Computed values

r²SCAN run on Cs4ZnCdSb2H2 [Pm] finished: E_f = -0.44 eV per atom
PET-OMat-S (machine-learned potential) run on Nb2CuAl3 [P63/mmc] finished: E_f = -0.39 eV per atom
AM05 run on Cu2Fe2Co2Sn3Ge [Pmm2] (remark: doubtful: it includes the strain energy of another functional's geometry) finished: E_f = -0.10 eV per atom
r²SCAN run on CsRbHgTe [P4222] finished: E_f = -0.92 eV per atom
PBEsol run on TaPt [Pmma] finished: E_f = -0.67 eV per atom
r²SCAN+SOC run on NbMoWPt2Si6 [Cm] finished: E_f = -0.27 eV per atom
rev-vdW-DF2 run on Pt3TeS5 [Cm] finished: E_f = -0.44 eV per atom
GAM run on Ba6MoW3O18 [R3] (remark: doubtful: it includes the strain energy of another functional's geometry) finished: E_f = -2.25 eV per atom
r²SCAN run on Hf3Pd3Bi2Sb [P-6] finished: E_f = -0.34 eV per atom
WC run on CdSiSb2 [I-42d] (remark: doubtful: it includes the strain energy of another functional's geometry) finished: E_f = 0.12 eV per atom
PBEsol run on KNaTaNbS6 [P1] finished: E_f = -1.02 eV per atom
r²SCAN run on IrRhGa8Al2 [I422] finished: E_f = -0.36 eV per atom
PET-MAD-S 1.6 (machine-learned potential) run on TiTaNbRu3 [P4mm] finished: E_f = -0.49 eV per atom
SevenNet-0 (machine-learned potential) run on Mn5CuGe2 [Amm2] (remark: doubtful: it relaxed to a cell whose proportions differ from the given one's by over 8%) finished: E_f = 0.02 eV per atom
r²SCAN run on CoSn4 [I41/acd] finished: E_f = 0.07 eV per atom
MACE-MPA-0 (machine-learned potential) run on TiNi4Al5 [P4/mmm] finished: E_f = -0.62 eV per atom